Simulation summary

| Compound | System | Functional | Remark | Tungsten–hydrogen bond length [Å] | W-W bond length (min) [Å] | Largest bond length d(W–W) [Å] | Shortest W–C_ads bond distance [Å] | d$_{max}$(W–C_ads) [Å] |
|---|---|---|---|---|---|---|---|---|
| adsorbate-free W(110) | surface W atom (bonded to H and 10 W, and to 2 C of the adsorbate; 0.1 Å above the adsorbate-free surface's top heavy atom) beside reacted ZnEt2 (split into C2H5Zn (on W) and C2H5 (on W)), at a coverage of 0.88/nm² | r²SCAN+rVV10 | other products may be lower | 2.05 | 2.74 | 3.18 | 2.26 | 2.52 |